HfZrGe2O8 (space group Pm, monoclinic), neutral Zr_{Hf} center, 48-atom cell by GW (G0W0 from PBEsol) -> calculated largest energy gap near the Fermi level 3.944 eV, calculated energy gap between occupied and unoccupied states 3.944 eV
(110) Rb2Co2NiS4 surface (space group Fmmm, orthorhombic), 9.8 Å film by HSE12s -> conduction band minimum below the vacuum level 2.7 eV
(001) YbNiGa surface (space group Pnma, orthorhombic), 3.7 Å film by HSEsol -> calculated band gap E_g 0.0 eV
La2Rh4Ge3Si (space group P-4m2, tetragonal), neutral V_{Ge} center (4-fold site), 40-atom cell by DFT (r2SCAN) -> near-Fermi-level density of states (DOS, window half-width ≈ 0.4 eV) 0.554 states/eV per atom
(010) Sc2Ge2Se5 surface (space group Cm, monoclinic), 10.9 Å film by hybrid DFT (HSE06) -> ⟨d_NN⟩ 2.580 angstrom, separation of the film's two opposite outermost atomic planes 8.935 angstrom, shortest interatomic distance 2.538 angstrom
TaPtAl (space group F-43m, cubic), neutral Pt_{Ta} center, 24-atom cell, from the pure elements by DFT (LDA) (remark: doubtful: it includes the strain energy of another functional's geometry) -> ΔE_f 2.5 eV
Mn15FeAl16 (space group Fm-3m) by SOGGA11 -> near-Fermi-level density of states (DOS, window half-width ≈ 0.4 eV) 0.984 states/eV per atom, spin polarisation of the electronic states near the Fermi level -70.67 %, maximum spin magnetic moment on a single atom 2.067 Bohr magnetons
Ba5Sr2Au2 (space group P-3m1, trigonal) by SCAN+rVV10 -> calculated energy gap between occupied and unoccupied states 0.000 eV
MgAl2GeO6 (space group C2/c, monoclinic), In_{Mg} center, 1 in 4 by hybrid DFT (HSE06) -> calculated largest energy gap near the Fermi level 2.453 eV, calculated energy gap between occupied and unoccupied states 0.968 eV, net magnetic moment of the simulation cell (spin only) 1 Bohr magnetons, maximum spin magnetic moment on a single atom 0.333 Bohr magnetons
La3Fe2Cu2Si4 (space group Immm, orthorhombic), neutral B_{i} center, 33-atom cell by hybrid DFT (HSE06) -> near-Fermi-level density of states (DOS, window half-width ≈ 0.4 eV) 0.448 states/eV per atom
CuAl3 (space group P-3m1), Si substituting for Al (site 3 of 7), 8.33% Si by HISS (remark: doubtful: differences from other cells or methods may come from unequal k-meshes, smearings or other settings) -> near-Fermi-level density of states (DOS, window half-width ≈ 0.4 eV) 0.268 states/eV per atom
(110) NbMo8 surface (space group I4/mmm, tetragonal), 13.3 Å film by DFT-PBEsol -> near-Fermi-level density of states (DOS, window half-width ≈ 0.2 eV) 0.745 states/eV per atom